First-principles data

When a substitutional arsenic impurity neighboring a substitutional platinum impurity (As_{Si}–Pt_{Si}) in silicon-I (charge -1, spin 1, about C3v symmetry, nucleus: Si with 3 Si at 2.34 to 2.36 Å and 1 As at 2.37 Å, 3.88 Å from the atom with the most spin, mean of 3 alike) is calculated with r2SCAN on HSE06 geometries (remark: the ground state is unsure; sensitive to the k-mesh; rough, as it's sensitive to the k-mesh; the isotropic part lacks core polarization), the isotropic part of the ²⁹Si hyperfine tensor is -11.0 MHz and the axial spin-dipolar term b of the ²⁹Si A-tensor (A∥ = a_iso + 2b) is -1.23 MHz.